First-principles data

Compound; Symmetry; System; Functional; Remark; Result
wurtzite CdS; P63mc; Bi on S's site; r²SCAN+rVV10 with HSE06 band edges; "a further charge may be stable; this method missed its lab check"; "highest stable charge 3 e; lowest stable charge -1 e"
ordered In₀.₅Al₀.₅P; No. 115; substitutional Co impurity at the Al site; HSE; this method missed its lab check; "highest stable charge 0.00 e; lowest stable charge -1 e"
ordered Ga₀.₅Al₀.₅Sb; No. 115; substitutional Nb impurity at the Al site, alloy with ordered site occupancies; r²SCAN+rVV10 with HSE06 band edges; a charge may not be stable; "highest stable charge 1 e; lowest stable charge 0.00 e"
aluminium antimonide; -; substitutional I impurity at the Sb site; DD-RSH-CAM; a further charge may be stable; highest stable charge 2 e
ordered Hf₀.₅Zr₀.₅O₂; No. 2; substitutional Ag impurity at the Zr site, alloy with ordered site occupancies; DD-RSH-CAM; -; "highest stable charge 1 e; lowest stable charge -3 e"
wurtzite InN; P63mc; Sr on In's site; HSE; this method missed its lab check; "highest stable charge 0.00 e; lowest stable charge -1 e"
lead zirconate titanate 50/50; No. 160; substitutional Pt impurity at the Pb site, site 3a, first coordination shell 9 × O, average site–O distance 2.77 Å; HSE; "a further charge may be stable; a charge may not be stable"; highest stable charge 4 e
cubic scandium sesquioxide; No. 206; substitutional Ag impurity at the Sc site, site 8a, first coordination shell 6 × O, average site–O distance 2.12 Å; DD-RSH-CAM; -; "highest stable charge 2 e; lowest stable charge -2 e"
InAl3As4; P-43m; Ge on As's site, an ordered alloy; HSE; "a charge may not be stable; not checked against measurements"; highest stable charge 1 e
magnesium aluminium oxide spinel; -; substitutional P impurity at the Mg site; HSE; -; "highest stable charge 3 e; lowest stable charge -1 e"
orthorhombic diantimony trisulfide; -; interstitial Zn; DD-RSH-CAM; "a further charge may be stable; a lower state may be missing; this method missed its lab check"; "highest stable charge 2 e; lowest stable charge 0.00 e"
paraguanajuatite (dibismuth triselenide); -; substitutional Pb impurity at the Bi site; HSE; "a charge may not be stable; a further charge may be stable; this method missed its lab check"; "highest stable charge 1 e; lowest stable charge -1 e"
Zn4SeS3; P-43m; C on S's site, an ordered alloy; r²SCAN with HSE06 band edges; a charge may not be stable; highest stable charge 3 e
ordered AlSb₀.₁₂₅As₀.₈₇₅; No. 216; substitutional Si impurity at the Al site, ordered alloy, 16e Wyckoff site, mixed As3Sb1 coordination shell, average bond length 2.49 Å; HSE; this method missed its lab check; "highest stable charge 1 e; lowest stable charge 0.00 e"
ordered Mg₀.₅Zn₀.₅Se; No. 115; substitutional Cr impurity at the Mg site, alloy with ordered site occupancies; HSE; this method missed its lab check; "highest stable charge 1 e; lowest stable charge -1 e"
ordered Ga₀.₈₇₅Al₀.₁₂₅As; No. 216; interstitial Na, alloy with ordered site occupancies; HSE; "a lower state may be missing; this method missed its lab check"; "highest stable charge 1 e; lowest stable charge 0.00 e"
ordered In₀.₁₂₅Al₀.₈₇₅N; No. 8; substitutional Ba impurity at the In site, alloy with ordered site occupancies; r²SCAN with HSE06 band edges; this method missed its lab check; "highest stable charge 1 e; lowest stable charge -1 e"
ordered GeSe₀.₂₅S₀.₇₅; No. 2; substitutional Na impurity at the Ge site, ordered alloy, Wyckoff position 2i, coordinated by 3 S at an average distance of 2.44 Å; HSE; not checked against measurements; "highest stable charge 0.00 e; lowest stable charge -1 e"
gallium(III) antimonide; -; substitutional Ag impurity at the Ga site; r²SCAN+rVV10 with HSE06 band edges; a further charge may be stable; "highest stable charge 0.00 e; lowest stable charge -2 e"
HfSiO4; I41/amd; Se on O's site; HSE; a further charge may be stable; "highest stable charge 6 e; lowest stable charge -2 e"
cubic strontium titanium trioxide; -; substitutional Mo impurity at the Sr site; DD-RSH-CAM; a further charge may be stable; "highest stable charge 4 e; lowest stable charge 0.00 e"
YAl₃N₄; No. 8; substitutional Au impurity at the Y site, alloy with ordered site occupancies; HSE; -; "highest stable charge 2 e; lowest stable charge -2 e"
silicon carbodiimide nitride; No. 41; interstitial Cr; r²SCAN with HSE06 band edges; "a lower state may be missing; a charge may not be stable; a further charge may be stable; the carriers may be the host's own"; "highest stable charge 3 e; lowest stable charge -4 e"
tetragonal germanium(IV) oxide; -; substitutional Rh impurity at the Ge site; r²SCAN with HSE06 band edges; -; "highest stable charge 1 e; lowest stable charge -1 e"
GaAl3P4; P-43m; interstitial Pt, an ordered alloy; r²SCAN with HSE06 band edges; "a lower state may be missing; a charge may not be stable"; highest stable charge 2 e
lead(II) zirconate; No. 55; substitutional Br impurity at the O site, 4f site with 2 Zr neighbours at a mean 2.05 Å; r²SCAN with HSE06 band edges; "a lower state may be missing; a further charge may be stable; this method missed its lab check"; "highest stable charge 1 e; lowest stable charge -1 e"
CuAu-I Ga₀.₅Al₀.₅As; -; substitutional Re impurity at the Ga site, alloy with ordered site occupancies; HSE; a charge may not be stable; "highest stable charge 2 e; lowest stable charge -1 e"
ordered AlSb₀.₅As₀.₅; No. 115; substitutional C impurity at the Sb site, alloy with ordered site occupancies; HSE; not checked against measurements; "highest stable charge 0.00 e; lowest stable charge -1 e"
In3AlAs4; P-43m; Li on In's site, an ordered alloy; r²SCAN+rVV10 with HSE06 band edges; -; "highest stable charge 0.00 e; lowest stable charge -2 e"
ordered Mg₀.₁₂₅Zn₀.₈₇₅Se; No. 216; interstitial Mn, alloy with ordered site occupancies; r²SCAN with HSE06 band edges; "a lower state may be missing; a further charge may be stable"; "highest stable charge 2 e; lowest stable charge 0.00 e"
zinc-blende GeSi; F-43m; Pd on Ge's site; HSE; -; highest stable charge 1 e
rhombohedral barium metatitanate; -; substitutional Ca impurity at the Ti site; DD-RSH-CAM; a further charge may be stable; "highest stable charge 0.00 e; lowest stable charge -2 e"